Compound	Symmetry	System	Method	Calculated VBM–CBM gap [eV]
α-sodium aluminum dioxide	R-3m, No. 166	(0001) in-plane biaxial strain of +2.4%	GW (G0W0@PBEsol)	6.82